Simulation summary

Compound  Symmetry  Case  Method  Remark  Result
In3Al2GaP3As3  Cm  -3% uniaxial deformation along [001]  PET-OMat-S (machine-learned potential)  -  volume 24.6 Å3/atom
Sn3Si5  C2/c  -1.2% uniaxial strain along [100]  DFT (LDA)  doubtful  electron effective mass 0.24 m0